We ran DFT (LDA) on the scandium copper indium oxide ScCu₂InO₄ (space group #12) and found that its calculated band gap is 1.09 eV.
As measured, unstrained SbO2 (phase not stated) has an optical gap of 2.95 eV (UV spectroscopy). When beta-SbO₂ (space group #15) (+0.8% [001] uniaxial strain) is calculated with HSE06@PBE, the calculated band gap is 3.29 eV.
When Nb₄CAs₃ (space group #156) is calculated with PW91, the calculated band gap is 0.00 eV.
We ran DFT (LDA) on HfTiCN (space group #123) (+0.8% [001] uniaxial strain) and found that its calculated band gap is 0.00 eV.
When a freestanding sheet of tungsten molybdenum selenide WMoSe₄ is calculated with DFT-PBEsol (remark: doubtful: the gap is so narrow that the bands may be crossed or inverted), the calculated band gap is 0.02 eV.
Experimentally, SiZrO4 (phase not stated) at ambient pressure has a band gap of 6.5 eV (approximate). When SiZrO₄ (space group #115) (under 3 GPa pressure) is calculated with PBE0@PBE, the calculated band gap is 4.60 eV.
When Ge₂HfSiN₄O₂ (space group #1) (+1% [010] uniaxial strain) is calculated with DFT-PBEsol, the calculated band gap is 2.69 eV.
When the Mo-V compound MoV₂ (space group #227) is calculated with DFT-PBE, the calculated band gap is 0.00 eV.